DFT results

A (010)-oriented surface of Hf$_{3}$N$_{4}$Zr in C2/m (4.8 Å thick) was studied in PBEsol, where its calculated bandgap equals 0.0 eV.
A (001)-oriented surface of rock-salt NSc in Fm-3m (8.9 Å thick) was studied in PBE (remark: doubtful: it includes the strain energy of another functional's geometry), where its surface energy per unit area equals 1.1 J m⁻².